First-principles data

Compound; Space group; System; Theory; Remark; Result
FeMn2S4; Cm; -; PBEsol; -; "a-axis lattice constant 11.65 Å; b-axis lattice constant 6.791 Å; lattice constant c 6.739 Å"
MgS2C2O6F6; R-3; sheet, 2 layers; vdW-DF2; doubtful; harmonic mean of the directional hole effective masses 6.329 m_e